- surface reaction MoCl₅_ads → MoCl₄_ads + Cl_ads on Mo(110) with 10.7 × 10¹⁴ cm⁻² of preadsorbed O, 1.12 nm² cell: optB88-vdW//rev-vdW-DF2 (remark: the same calculation in rev-vdW-DF2 missed its lab check on clean surfaces' barriers; it may split as it lands; a ligand has nearly left the adsorbed molecule; the layer has a lower arrangement that the search missed; the layer rearranges into a higher form than its reference, and a lower one may exist; further bonds break past the saddle) E_a of the reverse step, with the products adsorbed apart as the reference 2.10 eV